Computed values

When single Pd atom on a suspended 1T-PtSe2 monolayer containing a single Pt vacancy is calculated with HSE06+rVV10 on r²SCAN+rVV10 geometries (remark: the same calculation in r2SCAN+rVV10 missed its lab check; may not be converged; the highest hop lies on one face, not in the crossing), the saddle-point energy for passing through, measured from the free-atom limit is -2.05 eV and the energy of the penetration transition state referenced to the adatom on the pristine sheet is 0.15 eV.
When HCHO adsorbed on the Al-terminated RuAl(100) surface is calculated with detailed balance with unit sticking on r²SCAN+rVV10//rev-vdW-DF2 (remark: the same calculation in rev-vdW-DF2 missed its lab check on binding energies), the base-10 logarithm of the desorption rate constant in s⁻¹ at 200 °C is -2.1, the base-10 logarithm of the desorption rate constant in s⁻¹ at 300 °C is 1.2 and the base-10 logarithm of the desorption rate constant in s⁻¹ at 400 °C is 3.5.